Simulation summary

Formula; System; Theory; Transition-state interatomic distance of the C–Ge bond made in the reaction [Å]; R(In-C) in the transition-state geometry, bond broken [Å]; Lower bound on ν_imag at the transition state [cm-1]
bare Ge(100), with buckled dimers (p(2×2)); "reaction InMe2* → InMe* + Me* (further dissociation; following InMe3 → InMe2* + Me*; the grafted In is bonded to two Ge of the surface), 1.28 nm² cell"; r2SCAN+rVV10; 2.61; 2.32; 99